Computed values

Compound & Method & Remark & Result \\
\hline
isolated Ta adatom at the A-type step (square microfacet) of Re(0001) & PBEsol & the same calculation in r2SCAN+rVV10 missed its lab check on barriers & hopping barrier on the upper terrace 0.335 eV; hopping barrier along the step's foot 0.629 eV; barrier for descending the step by a hop, from its upper edge 1.125 eV; Ehrlich-Schwoebel barrier by a hop (descent saddle less terrace saddle) 1.002 eV; barrier for descending the step by exchange, from its upper edge 0.614 eV; Ehrlich-Schwoebel barrier by exchange (descent saddle less terrace saddle) 0.491 eV \\
lone Sb adatom at a step of Ag(100) whose edge runs along a close-packed row & r2SCAN+rVV10 & this method missed its lab check on barriers & hopping barrier on the upper terrace 0.785 eV; hopping barrier along the step's foot 0.376 eV; barrier for descending the step by a hop, from its upper edge 1.185 eV; Ehrlich-Schwoebel barrier by a hop (descent saddle less terrace saddle) 0.390 eV; barrier for descending the step by exchange, from its upper edge 0.546 eV; Ehrlich-Schwoebel barrier by exchange (descent saddle less terrace saddle) -0.249 eV \\
isolated Ag adatom at the A-type step (square microfacet) of Au(111) & PBEsol & the same calculation in r2SCAN+rVV10 missed its lab check on barriers & hopping barrier on the upper terrace 0.110 eV; hopping barrier along the step's foot 0.419 eV; barrier for descending the step by a hop, from its upper edge 0.341 eV; Ehrlich-Schwoebel barrier by a hop (descent saddle less terrace saddle) 0.173 eV; barrier for descending the step by exchange, from its upper edge 0.354 eV; Ehrlich-Schwoebel barrier by exchange (descent saddle less terrace saddle) 0.186 eV \\
isolated Pd adatom at the A-type step (square microfacet) of Ir(111) & r2SCAN+rVV10 & this method missed its lab check on barriers & hopping barrier on the upper terrace 0.207 eV; hopping barrier along the step's foot 0.658 eV; barrier for descending the step by a hop, from its upper edge 0.487 eV; Ehrlich-Schwoebel barrier by a hop (descent saddle less terrace saddle) 0.229 eV \\
Pd/Pt(111) (single adatom, B step, triangular microfacet) & RPBE & the same calculation in r2SCAN+rVV10 missed its lab check on barriers; the program warned about an electronic state & hopping barrier on the upper terrace 0.177 eV; hopping barrier along the step's foot 0.377 eV; barrier for descending the step by a hop, from its upper edge 0.502 eV; barrier for descending the step by exchange, from its upper edge 0.851 eV; Ehrlich-Schwoebel barrier by exchange (descent saddle less terrace saddle) 0.560 eV \\
a single Zr adatom at a close-packed step of Rh(100) & RPBE & the same calculation in r2SCAN+rVV10 missed its lab check on barriers & hopping barrier on the upper terrace 0.750 eV; hopping barrier along the step's foot 0.537 eV; barrier for descending the step by a hop, from its upper edge 1.375 eV; Ehrlich-Schwoebel barrier by a hop (descent saddle less terrace saddle) 0.842 eV; barrier for descending the step by exchange, from its upper edge 0.782 eV; Ehrlich-Schwoebel barrier by exchange (descent saddle less terrace saddle) 0.249 eV \\
lone Nb adatom at a step of Mo(110) whose edge runs along a close-packed row & RPBE & the same calculation in r2SCAN+rVV10 missed its lab check on barriers & hopping barrier on the upper terrace 0.457 eV; hopping barrier along the step's foot 0.549 eV; barrier for descending the step by a hop, from its upper edge 1.435 eV; Ehrlich-Schwoebel barrier by a hop (descent saddle less terrace saddle) 1.371 eV; barrier for descending the step by exchange, from its upper edge 0.687 eV; Ehrlich-Schwoebel barrier by exchange (descent saddle less terrace saddle) 0.623 eV \\
isolated Al adatom at an Mg-alloyed A-type step edge on Al(111) (Mg in alternate edge sites) & RPBE & the same calculation in r2SCAN+rVV10 missed its lab check on barriers; the adatom is metastable, as it's lower once it enters or rearranges the surface; the added element's arrangement is assumed & hopping barrier on the upper terrace 0.091 eV; hopping barrier along the step's foot 0.283 eV; barrier for descending the step by a hop, from its upper edge 0.662 eV; Ehrlich-Schwoebel barrier by a hop (descent saddle less terrace saddle) 0.537 eV; barrier for descending the step by exchange, from its upper edge 0.113 eV; Ehrlich-Schwoebel barrier by exchange (descent saddle less terrace saddle) -0.012 eV \\
lone Pt adatom at a step of W(110) whose edge runs along a close-packed row & PBEsol & the same calculation in r2SCAN+rVV10 missed its lab check on barriers & hopping barrier on the upper terrace 0.661 eV; hopping barrier along the step's foot 0.480 eV; barrier for descending the step by a hop, from its upper edge 0.678 eV; Ehrlich-Schwoebel barrier by a hop (descent saddle less terrace saddle) 0.144 eV \\
a single Sn adatom at a B step (with a triangular microfacet) of Hf(0001) & r2SCAN+rVV10 & this method missed its lab check on barriers; the slab's magnetism may be an artefact & hopping barrier on the upper terrace 0.209 eV; hopping barrier along the step's foot 0.390 eV; Ehrlich-Schwoebel barrier by a hop (descent saddle less terrace saddle) 0.790 eV; Ehrlich-Schwoebel barrier by exchange (descent saddle less terrace saddle) -0.046 eV \\
W/Zr(0001) (single adatom, B step, triangular microfacet) & PBEsol & the same calculation in r2SCAN+rVV10 missed its lab check on barriers; the adatom is metastable, as it's lower once it enters or rearranges the surface; it may sink or react before it hops & hopping barrier on the upper terrace 0.269 eV; hopping barrier along the step's foot 0.247 eV; barrier for descending the step by a hop, from its upper edge 2.247 eV; Ehrlich-Schwoebel barrier by a hop (descent saddle less terrace saddle) 0.449 eV; barrier for descending the step by exchange, from its upper edge 0.090 eV; Ehrlich-Schwoebel barrier by exchange (descent saddle less terrace saddle) -1.708 eV \\
Mn/Mg(0001) (single adatom, B step, triangular microfacet) & RPBE & the same calculation in r2SCAN+rVV10 missed its lab check on barriers & hopping barrier on the upper terrace 0.012 eV; hopping barrier along the step's foot 0.177 eV; barrier for descending the step by a hop, from its upper edge 0.156 eV; Ehrlich-Schwoebel barrier by a hop (descent saddle less terrace saddle) 0.144 eV; barrier for descending the step by exchange, from its upper edge 0.014 eV; Ehrlich-Schwoebel barrier by exchange (descent saddle less terrace saddle) 0.002 eV \\
a single Zn adatom at a close-packed step of Nb(110) & PBEsol & the same calculation in r2SCAN+rVV10 missed its lab check on barriers & hopping barrier on the upper terrace 0.150 eV; hopping barrier along the step's foot 0.263 eV; barrier for descending the step by a hop, from its upper edge 0.434 eV; Ehrlich-Schwoebel barrier by a hop (descent saddle less terrace saddle) 0.320 eV; barrier for descending the step by exchange, from its upper edge 0.765 eV; Ehrlich-Schwoebel barrier by exchange (descent saddle less terrace saddle) 0.652 eV \\
isolated Co adatom at the A-type step (square microfacet) of Ru(0001) & PBEsol & the same calculation in r2SCAN+rVV10 missed its lab check on barriers & hopping barrier on the upper terrace 0.362 eV; hopping barrier along the step's foot 0.925 eV; barrier for descending the step by a hop, from its upper edge 0.738 eV; Ehrlich-Schwoebel barrier by a hop (descent saddle less terrace saddle) 0.543 eV; barrier for descending the step by exchange, from its upper edge 0.717 eV; Ehrlich-Schwoebel barrier by exchange (descent saddle less terrace saddle) 0.521 eV \\